Computed values

vacuum-separated Hf0.5Zr0.5O2 (010) slab containing 6 cation layers and constructed from the monoclinic structure (space group P21/c), ordered in alternate Hf and Zr planes, both in-plane lattice constants strained by -1.5%, zero adsorbate coverage by r2SCAN+rVV10 (remark: not checked against measurements) → bulk in-plane stress parallel to the 5.03 Å cell axis at the film's strain (negative if compressive) -4.22 GPa, in-plane stress σ orthogonal to the 5.03 Å cell vector (bulk reference at the same strain, + tensile, − compressive) -3.52 GPa, σ12 magnitude for bulk material strained to match the film (axis 1 along the 5.03 Å cell edge, axis 2 in-plane) 1.37 GPa, surface stress along the 5.03 Å cell edge (tensile positive) -0.55 N/m, τ⊥ (surface stress normal to the 5.03 Å cell edge, tension positive) 2.37 N/m, magnitude of the surface shear stress along the 5.03 Å cell edge 0.33 N/m